Computed values

Task: estimate the HSE06 result for Y₄Zn₄AlPb (#83) ((100)-plane biaxial strain: -1.6%).
Answer: density of states within about 0.2 eV of the Fermi level 0.406 states/eV per atom, energy relative to the unstrained cell 5.513 meV/atom and mean in-plane stress, positive in tension -2.415 GPa

Task: estimate the TM result for CoSiPt₄ (#65).
Answer: density of states within about 0.2 eV of the Fermi level 0.431 states/eV per atom, spin polarisation near the Fermi level -5.82 % and largest spin moment on one atom 1.755 μB

Task: estimate the HSE06 result for Ba₂ScBiN₆ (#123) (+1.6% uniaxial strain parallel to [110]).
Answer: density of states within about 0.2 eV of the Fermi level 0.790 states/eV per atom, energy relative to the unstrained cell -1.566 meV/atom and uniaxial stress, positive in tension -1.049 GPa

Task: estimate the LDA result for SrAuIn₂Ge (#107).
Answer: density of states within about 0.2 eV of the Fermi level 0.273 states/eV per atom

Task: estimate the vdW-DF-cx result for HfBi (#198).
Answer: density of states within about 0.2 eV of the Fermi level 0.455 states/eV per atom

Q: What does SOGGA11 give for TiNbMoCo (#44)?
A: The density of states within about 0.2 eV of the Fermi level is 1.171 states/eV per atom and the mean Fermi velocity is 2.757 10⁵ m/s.

Task: estimate the HSE12s result for ZrTaNb (P3m1).
Answer: density of states within about 0.2 eV of the Fermi level 1.070 states/eV per atom and mean Fermi velocity 3.720 10⁵ m/s

Task: estimate the GAM result for Pd₅Cu₃ (#123) (at the lattice parameters of Au₅Cu₃) (remark: doubtful: it relaxed to a cell whose proportions differ from the given one's by over 8%).
Answer: density of states within about 0.2 eV of the Fermi level 1.394 states/eV per atom

Task: estimate the PBEsol result for barium digermanide (#164) (at the lattice parameters of BaSi₂).
Answer: density of states within about 0.2 eV of the Fermi level 0.167 states/eV per atom and mean Fermi velocity 5.348 10⁵ m/s

Q: What does r2SCAN give for Cr₃Sn (#223)?
A: The density of states within about 0.2 eV of the Fermi level is 0.904 states/eV per atom, the shear modulus (Hill average) is 99.18 GPa, the Young's modulus (Hill average) is 257.8 GPa, the elastic constant C11 is 368.2 GPa, the elastic constant C12 is 137.8 GPa and the elastic constant C44 is 89.75 GPa.

Task: estimate the HSE06 result for Pb₂CdH₆ (#139).
Answer: density of states within about 0.2 eV of the Fermi level 0.061 states/eV per atom

Task: estimate the HSEsol result for Mg₂HfIn (#123).
Answer: density of states within about 0.2 eV of the Fermi level 0.330 states/eV per atom and mean Fermi velocity 6.524 10⁵ m/s

Q: What does OFR2 give for ScNi₂Pt₂Au (#44) ((001)-plane biaxial strain: +0.8%)?
A: The density of states within about 0.2 eV of the Fermi level is 0.805 states/eV per atom.

Q: What does HISS give for Fe₄AuGeC₂ (#187)?
A: The density of states within about 0.2 eV of the Fermi level is 0.237 states/eV per atom, the spin polarisation near the Fermi level is 28.83 % and the largest spin moment on one atom is 3.302 μB.

Q: What does r2SCAN give for SnTa2Te5Se (Cm)?
A: The density of states within about 0.2 eV of the Fermi level is 0.363 states/eV per atom.

Q: What does PBEsol give for Co₂PtPd (#129)?
A: The density of states within about 0.2 eV of the Fermi level is 0.974 states/eV per atom, the spin polarisation near the Fermi level is -60.88 %, the largest spin moment on one atom is 1.915 μB, the orbital moment of the most magnetic element is 0.076 μB, the shear modulus (Hill average) is 112.3 GPa and the Young's modulus (Hill average) is 290.7 GPa.

Q: What does LAK give for Ba₂CoAgN (#123)?
A: The density of states within about 0.2 eV of the Fermi level is 0.444 states/eV per atom.

Q: What does r2SCAN give for V₃Ni (#223) (-3% uniaxial strain parallel to [111])?
A: The density of states within about 0.2 eV of the Fermi level is 1.347 states/eV per atom, the energy relative to the unstrained cell is 8.029 meV/atom and the uniaxial stress, positive in tension is -6.849 GPa.

Q: What does PBEsol give for Hf6RhGa2 (P-62m)?
A: The density of states within about 0.2 eV of the Fermi level is 0.993 states/eV per atom.

Q: What does r2SCAN give for In₃Au₂Sb₃P₂ (#12)?
A: The density of states within about 0.2 eV of the Fermi level is 0.407 states/eV per atom.

Task: estimate the SOGGA result for V2WGe2 (P4/mbm).
Answer: density of states within about 0.2 eV of the Fermi level 0.886 states/eV per atom

Task: estimate the optB88-vdW result for Rh₆Pt (#12) (+1.6% uniaxial strain parallel to [010]).
Answer: density of states within about 0.2 eV of the Fermi level 1.449 states/eV per atom

Q: What does PBEsol give for WNi₂ (#139) (at the lattice parameters of NbNi₂)?
A: The density of states within about 0.2 eV of the Fermi level is 0.665 states/eV per atom, the mean Fermi velocity is 1.702 10⁵ m/s, the elastic constant C11 is 219.9 GPa, the elastic constant C12 is 240.2 GPa, the elastic constant C13 is 145.3 GPa and the elastic constant C33 is 414.4 GPa.

Task: estimate the r2SCAN result for TiSiGe (Amm2) (-1.5% biaxial strain in the (010) plane).
Answer: density of states within about 0.2 eV of the Fermi level 0.246 states/eV per atom, energy relative to the unstrained cell 5.477 meV/atom and mean in-plane stress, positive in tension -3.919 GPa

Task: estimate the r2SCAN result for Mg₃NiAu₂ (#123).
Answer: density of states within about 0.2 eV of the Fermi level 0.342 states/eV per atom

Task: estimate the r2SCAN result for Sc₃Al (#221).
Answer: density of states within about 0.2 eV of the Fermi level 1.443 states/eV per atom, mean Fermi velocity 2.352 10⁵ m/s, shear modulus (Hill average) 44.18 GPa, Young's modulus (Hill average) 108.2 GPa, elastic constant C11 107.1 GPa and elastic constant C12 44.51 GPa

Task: estimate the PBEsol result for Sc₂AuAg (#51).
Answer: density of states within about 0.2 eV of the Fermi level 1.426 states/eV per atom

Task: estimate the HSE06 result for Cd₃SbBr₃ (#221) ((111)-plane biaxial strain: -3.6%).
Answer: density of states within about 0.2 eV of the Fermi level 0.080 states/eV per atom

Task: estimate the WC result for W₂MoGa₂ (#127).
Answer: density of states within about 0.2 eV of the Fermi level 0.685 states/eV per atom

Task: estimate the HSE06 result for Co₃Ge (#194).
Answer: density of states within about 0.2 eV of the Fermi level 0.396 states/eV per atom, spin polarisation near the Fermi level -37.07 % and largest spin moment on one atom 1.928 μB

Q: What does r²SCAN+rVV10 give for NaGaSi (P4/nmm) (remark: doubtful)?
A: The density of states within about 0.2 eV of the Fermi level is 0.128 states/eV per atom.

Task: estimate the r2SCAN result for Sr₂CdGeN (#11).
Answer: density of states within about 0.2 eV of the Fermi level 0.451 states/eV per atom, shear modulus (Hill average) 27.70 GPa, Young's modulus (Hill average) 69.73 GPa, Poisson's ratio (Hill average) 0.259, longitudinal speed of sound in a polycrystal 4.136 km/s and transverse speed of sound in a polycrystal 2.360 km/s